First-principles data

compound, space group, theory, result
Li3CrH6, C2/m, r2SCAN meta-GGA, total magnetic moment per atom 0.30 μB per atom
Sn3Mg2Se2Te3, "Immm, #71", DFT-LDA, computed electronic band gap 0.30 eV